* As₂Ba₂Mn₃O₂ [I4̄m2, no. 119], -1% [110] uniaxial strain: DFT (PBEsol) calculated energy band gap 0.00 eV
* CSSb₂ [P6₃/mmc, no. 194]: LAK D(E) averaged from about 0.2 eV below to about 0.2 eV above EF 0.205 states/eV per atom